V in Im-3m (tensile axis ∥ [100], all other σij = 0) was studied in r2SCAN meta-GGA (remark: past the first instability in r2SCAN), where its separation of the neighboring vanadium atoms pulled apart most under tensile loading to 20% strain equals 3.579 Å.